Calculated properties

At the r2SCAN level, MnCo2Al3 in P4/mmm shows a density of states N(E) averaged over approximately EF ± 0.2 eV of 0.351 states/eV per atom, a spin polarization ratio near the Fermi energy of -16.11 % and a largest atomic spin magnetic moment of 2.860 μ_B.

At the HSE06 level, Ti5MoCu4 in P4/mmm shows a density of states N(E) averaged over approximately EF ± 0.2 eV of 0.553 states/eV per atom, a spin polarization ratio near the Fermi energy of -4.19 % and a largest atomic spin magnetic moment of 1.032 μ_B.

According to HSE06, YScCTe in P63mc has a density of states N(E) averaged over approximately EF ± 0.2 eV of 0.106 states/eV per atom.

At the v2-sregTM level, Ti2SiMoC4 in P3m1 shows a density of states N(E) averaged over approximately EF ± 0.2 eV of 0.284 states/eV per atom.

According to r2SCAN, Hf3Ge2 in P4/mbm (-3.6% (001) biaxial strain) has a density of states N(E) averaged over approximately EF ± 0.2 eV of 0.606 states/eV per atom, an E_strained − E_unstrained of 47.23 meV per atom and a direction-averaged in-plane stress σip (positive for tension) of -11.79 GPa.

At the HSE06 level, TiTaRu2Si4 in P4mm shows a density of states N(E) averaged over approximately EF ± 0.2 eV of 0.405 states/eV per atom.

At the LDA+SOC level, NbV5 in P-3m1 (+2% [0001] uniaxial strain, lateral dimensions fixed) shows a density of states N(E) averaged over approximately EF ± 0.2 eV of 1.746 states/eV per atom.

At the r2SCAN level, W5Cu in C2/m shows a density of states N(E) averaged over approximately EF ± 0.2 eV of 0.534 states/eV per atom.